Simulation summary

At the LDA level, Cd3Br4Cl2 (P-1) (-3.6% biaxial strain in the (100) plane) shows a mean electron effective mass of 0.26 electron masses.

According to PBE, YScGaN₃ (Cmmm) has a mean electron effective mass of 0.24 electron masses.

At the PBE+D3(BJ) level, PbSnPSb (R3m) shows a mean electron effective mass of 0.36 electron masses.

At the GLLB-SC level, PbSrNF (R3m) shows a mean electron effective mass of 0.34 electron masses.